Calculated properties

crystal; functional; remark; electron barrier [eV]; hole barrier [eV]
Ag (100) contact to 1L SnSe2; r2SCAN+rVV10 with HSE06 band edges; this method failed a lab check: a barrier's change between two contacts, against spectra; 0.017; 1.418